Simulation summary

Q: What does ωB97M-V//ωB97X-D3(BJ) give for the gas-phase dissociation AlMe2(NHtBu)⁻ → AlMe2⁻ + NHtBu (remark: not checked against measurements; the ion is at best metastable)?
A: The dissociation energy at 0 K is 3.19 eV.

Q: What does PW6B95-D3(BJ)//ωB97X-D3(BJ) give for the product complex of the gas-phase ligand exchange Cu(dmap)2 + SiH2Cl2 → Cu(dmap)Cl + SiH2ClOCH(CH2N(CH3)2)(CH3) (doublet; dmap: 1-dimethylamino-2-propoxide) (remark: not checked against measurements)?
A: The enthalpy at 298 K relative to the separated reactants is -136.4 kJ/mol.

Task: estimate the r2SCAN+rVV10 result for EtSH adsorbed on Si(111), with one CH3 on each top Si atom (undissociated, 0.87 molecules/nm²).
Answer: deformation energy of the surface 0.00 eV, deformation energy of the adsorbate 0.00 eV, interaction energy of the deformed adsorbate and surface -0.26 eV and nonlocal dispersion term of the adsorption energy -0.17 eV

Task: estimate the RPBE//rev-vdW-DF2 result for adsorbed HCO on Si-terminated Mo₃Si(110) (remark: the same calculation in rev-vdW-DF2 missed its lab check).
Answer: formation energy (against CH4(g), H2O(g) and H2(g)) 2.18 eV

Task: estimate the PBEsol ΔSCF on r2SCAN geometries result for a defect pair of C substituting for Si and P substituting for Si (C_Si–P_Si) in beta-trisilicon tetranitride (P6₃/m, #176) (charge -1, atom: N with 1 P at 1.54 Å and 1 Si at 1.66 Å, 1.5 Å from the defect) (remark: such values missed their lab check).
Answer: core-level N 1s binding-energy shift (relative to the same site in the perfect crystal) -1.64 eV and core-level N 1s binding-energy shift (relative to the mean over N's sites in the perfect crystal) -1.54 eV

Q: What does ωB97M(2)//PBE0-D3(BJ) give for the gas-phase reaction HfCl3(OH) → HfCl3 + OH (remark: not checked against measurements)?
A: The bond dissociation enthalpy at 298 K is 555.9 kJ/mol.

Task: estimate the DFT-PBEsol result for perovskite-type CaTiO₃ in which lanthanum replaces 4 of the calcium atoms and gallium replaces 4 of the titanium atoms in 8 formula units (one special quasirandom structure, stress-free, space group P1, pseudo-cubic axes ordered a ≤ b ≤ c) (remark: the same calculation in PBEsol on the r2SCAN+rVV10 structure missed its lab check).
Answer: optical permittivity along a 5.43, optical permittivity along b 5.41 and optical permittivity along c 5.40

Task: estimate the DFT-r2SCAN result for an O atom (bonded to 2 In and 2 Ga; 3.19 Å from the defect) at an O vacancy (charge +2; the missing O was bonded to 2 In and 2 Zn; nearest metals Zn at 2.3 Å, Zn at 3.1 Å, In at 3.1 Å and In at 3.2 Å) in low-density amorphous InGaZnO₄ (5.24 g/cm³) (remark: such values missed their lab check; a learned potential made the glass).
Answer: quadrupole coupling C_Q of ¹⁷O 2.63 MHz and field-gradient asymmetry η 0.79